Calculated properties

According to r2SCAN, BeCdSe$_2$ (#31) has an electron effective mass of 0.18 electron masses.
At the HSE06 level, FeCo$_3$ (#164) (remark: doubtful: it includes the strain energy of another functional's geometry) shows a formation energy of 0.14 eV per atom.
According to HSE06, the (010) surface of Cu2CdGeSSe3 (Cm) (8.0 Å film) has a mean distance to the nearest neighbour of 2.322 Å, a distance between the film's outermost nuclei of 8.333 Å and a shortest distance between two atoms of 2.161 Å.
According to rVV10, Ga on the Sb site in tetradymite-type Sb$_2$SeTe$_2$ (on 1 of 14 sublattice sites) has a substitution energy of 0.07 eV.
According to PET-OMAD-S+D3(BJ) (machine-learned potential), the (100) face of Ag$_2$HgGeTe$_4$ (#121) (t$_{film}$ = 12.7 Å) has a surface energy of 0.63 J/m².
At the PBEsol level, Ca$_3$Mg$_4$ (#139) (remark: without LO-TO splitting) shows a highest zone-center phonon of 218 cm⁻¹.
According to LDA, the (10-10) surface of BaRh2In (R-3m) (8.0 Å film) has a surface energy of 1.44 J/m².
According to HSE06, La$_2$AgCu (#31) (remark: doubtful: it includes the strain energy of another functional's geometry) has a formation energy of -0.21 eV per atom.
According to PBEsol, Ag on the Cu site in chalcopyrite CuInSe$_2$ (#122) (on 1 of 10 sublattice sites) has a theoretical gap between filled and empty levels of 0.000 eV.
At the r2SCAN level, As on the Se site (next to 2 Mo and 1 Zr) in a sheet of ZrMoSe$_4$ (on 1 of 24 sublattice sites) (remark: doubtful: the result may have an error that comes from the set-up or the analysis) shows a mean distance from the doped site to its 3 nearest neighbours of 2.505 Å.
At the r2SCAN level, Hf on the Sc site (next to 6 S) in Sc$_4$SeS$_3$ (#221) (on 1 of 16 sublattice sites) shows a lattice constant a of 5.279 Å, a mean distance from the doped site to its 6 nearest neighbours of 2.629 Å and a change in volume per atom of -0.383 %.
According to PET-OMAD-S (machine-learned potential), SrMgAuAg (#160) has a shear modulus (Hill average) of 22.46 GPa, a Young's modulus (Hill average) of 56.99 GPa, an elastic constant C11 of 89.16 GPa, an elastic constant C12 of 38.53 GPa, an elastic constant C13 of 18.73 GPa and an elastic constant C33 of 56.28 GPa.
According to r2SCAN, a (110)-oriented slab of BaCd (roughly 9 Å in thickness, outermost Ba sites occupied by Sr) has a theoretical band gap of 0.00 eV.
At the SOGGA level, S substituting for Cl in GdOCl (P4/nmm) (1 in 8) (remark: doubtful: it includes the strain energy of another functional's geometry) shows a substitution energy of 2.93 eV.
According to mBEEF, Cd$_4$ZnSSe$_4$ (#160) (remark: doubtful: it includes the strain energy of another functional's geometry) has a formation energy of -0.69 eV per atom.
According to TM, Ca$_6$RhPt (#38) has a density of states within about 0.4 eV of the Fermi level of 0.608 states/eV per atom.